## OH-functionalized amorphous SiO2 (4.1 groups/nm²), reaction O-H* + O-B(NMe2)2* → (O)2B(NMe2)* + HNMe2 (later ligand exchange; following O-H* + B(NMe2)3 → O-B(NMe2)2* + HNMe2; the grafted B is bonded to one O of the surface), 1.45 nm² cell
transition-state theory on HSE06-D3(BJ)//r2SCAN+rVV10 results
remark: r2SCAN+rVV10 missed its lab check on barriers; one patch of a glass that a learned potential made
log₁₀(k/s⁻¹) for barrier crossing at 100 °C: 3.1
log₁₀(k/s⁻¹) for barrier crossing at 200 °C: 5.1
log₁₀(k/s⁻¹) for barrier crossing at 300 °C: 6.4
log₁₀(k/s⁻¹) for barrier crossing at 400 °C: 7.3